splitting of surface-bound AlH(N(CH3)2) into surface-bound AlH and N(CH3)2 fragments on the (110) face of molybdenum by harmonic transition-state theory on RPBE//rev-vdW-DF2 (remark: the barrier may be far too high, as the path may not begin at the reactant's lowest pose) => log10 of the reverse rate constant in s⁻¹ at 300 °C, per site at unit coverages 8.1